Computed values

With r²SCAN, we obtain for CdZn<sub>3</sub>Te<sub>4</sub> (No. 38) a volume of 30 Å3/atom.